{"compound": "hexagonal AsKZn", "space_group": "#194", "method": "r2SCAN", "maximum phonon frequency ω_max at the Gamma point (no NAC) [cm⁻¹]": 241, "ν (strongest Raman line) [cm⁻¹]": 241, "scattering efficiency S of the strongest band at Raman shifts above 50 cm⁻¹ [10⁻⁹ per cm and steradian]": 8349.7, "Raman efficiency summed over all non-longitudinal modes above 50 cm⁻¹ [10⁻⁹ per cm and steradian]": 8349.7, "fraction of the total integrated Raman intensity in the strongest peak [%]": 100}